Computed values

r2SCAN gives β-V2O(PO4) (space group I41/amd) a rigidity modulus of 96 GPa and a Young's modulus (Y) of 244 GPa.

r2SCAN predicts that the (101) surface of Sr2ZnGe2O7 (space group P-421m) has a surface energy per unit area of 0.89 J m-2.

HSE06 predicts that Ba2Lu2O5 (space group Ima2) has a calculated minimum direct energy gap of 3.79 eV.

r2SCAN predicts that a dilute Mo solute in HfRhSi (space group Pnma) has a ΔH_sol(Mo) of -0.39 eV, an enthalpy of solution of Mo at saturation of -0.18 eV and a change in crystal volume on incorporating a single molybdenum impurity of -5.7 Å³.

r2SCAN gives the NiGeP (10-1) surface (space group P21/c) (non-spin-polarized) a surface energy per unit area of 0.96 J m-2.

r2SCAN predicts that the (010) surface of Th2Ir5B4 (space group Fmmm) has a r2SCAN molecular adsorption energy of N2 of -1.50 eV.

r2SCAN gives Ta11V4 (space group P42/mnm) a bulk elastic modulus of 204 GPa.

r2SCAN+rVV10 predicts that SiAs4Se8 (space group P-4) has a calculated minimum direct energy gap of 1.50 eV.

r2SCAN+U, with faces that a learned potential relaxed and DFT didn't gives BaNi4O8 (space group R-3m) an E_f (5 nm NP, from slabs relaxed by MLIP, not DFT) of -1.151 eV atom⁻¹.

HSE06 gives NiIn24Si11S36 (space group P1) a calculated minimum direct energy gap of 1.17 eV.

vdW-DF3-opt2 predicts that PbTe2 (space group P-3m1) has a ρ_calc of 7.74 g/cm^3, a formation energy ΔE_cp relative to the most competing phases of 183 meV atom⁻¹ and an electronic DOS g(E_F) of 0.75 per eV per atom.

r2SCAN gives double perovskite Sr2CaUO6 an elongation of the equilibrium crystal shape of 1.04, a flatness of the equilibrium crystal habit of 1.01, a Wulff area ratio A_{hkl}/A_total for the dominant form of 25 %, a weighted surface energy γ̄ (Wulff shape) of 1.11 J m-2, a formation energy E_f of 5 nm NPs of -3.261 eV atom⁻¹ and a sphericity of the equilibrium crystal shape of 0.952.

the study of a defect (r2SCAN+rVV10, against HSE06's band edges) predicts that interstitial Na in Sb3AsTe6 (space group P21/m) has a ΔH_f of the defect at E_F = E_VBM + E_g/2 in its most favorable growth limit of 0.55 eV and an interstitial formation energy at mid-gap (elemental reference) of -1.30 eV.

HSE06 predicts that rubidium cadmium tribromide (space group Pnma) has a calculated energy gap of 4.07 eV.

HSE06 predicts that AlGeO3 (space group P-31m) has a min[E_CB2(k) − E_CB1(k)] for k near the CBM (HSE06, up to 5 eV) of 2.15 eV.

r2SCAN+rVV10 gives the (01-1) surface of Ca35AuN12Te18 (space group P1) (remark: may be polar) a surface energy per unit area of 0.85 J m-2.

r2SCAN gives LaMg2Ag4 (space group I4/mmm) a calculated energy gap of 0.00 eV.

r2SCAN gives Ba4Ir3O10 (space group P21/c) (remark: the magnetic order is undecided) a magnetization M of 0.06 Bohr magnetons per atom.

HSE06 with spin-orbit coupling predicts that anti-K2NiF4-type Ca4Bi2O has a calculated energy gap of 0.86 eV.

HSE06 gives Te3SeO8 (space group P-1) a calculated minimum direct energy gap of 4.01 eV and a bandgap calculated with spin–orbit coupling (SOC) of 3.90 eV.

r2SCAN gives Li2O (space group Pnma) a bulk elastic modulus of 81 GPa. As measured, Li2O (Pnma) has a bulk modulus of 188 GPa (anti-cottunite).

r2SCAN predicts that W24Mo7Si (space group Fm-3m) has a magnetization M of 0.00 Bohr magnetons per atom.

HSE06, as a correction to r2SCAN+rVV10 gives the (310) face of magnesiochromite (magnesium chromite) a HSE06 ionization potential of 6.52 eV and a hybrid-functional (HSE06) electron affinity at the most stable facet of 1.75 eV.

r2SCAN predicts that MgZn3O4 (space group Cm) (remark: no self-trapped carrier was found) has an E_ST (hole) of 0.00 eV.